Calculated properties

Ni₁₄Pd₂Si₁₆B (P1), no spin / r²SCAN / volume 12.2 A^3/atom